Calculated properties

a-InGaZnO4 (cooled at 3 K/ps) with interstitial O, at a site where it rests at charge 0 as a peroxide ion, with O bonded to Ga at 1.98 Å, In at 2.39 Å, In at 2.48 Å, and O bonded to Zn at 2.09 Å, Zn at 2.12 Å, Ga at 2.13 Å, Fermi level at the conduction band minimum, against ½O2 | DFT-r2SCAN (remark: a learned potential made the glass; not checked against measurements, and a related check on crystals missed; a single hole may be bound too weakly; one site in one model) | charged-state formation energy (q = -1) 0.34 eV
CH3N(C)CH2 adsorbed on Mo(110) | optB88-vdW//rev-vdW-DF2 (remark: the same calculation in rev-vdW-DF2 missed its lab check) | E_form (ref. CH4(g), NH3(g), H2(g)) 2.33 eV
[CH3][N]1[Si]2[N]([CH3])[C]12[CH3] adsorbed on Ru(10-11) | optB88-vdW//rev-vdW-DF2 (remark: the same calculation in rev-vdW-DF2 missed its lab check; a bond is so stretched that an adsorbate may be little more than its pieces) | formation energy relative to CH4(g), NH3(g), SiH4(g) and H2(g) 1.14 eV
AlH[MeC(NMe)2] on the Rh(111) surface, Me-amd: N,N'-dimethylacetamidinate | RPBE//rev-vdW-DF2 (remark: the same calculation in rev-vdW-DF2 missed its lab check) | formation energy relative to Al(s), CH4(g), NH3(g) and H2(g) 2.68 eV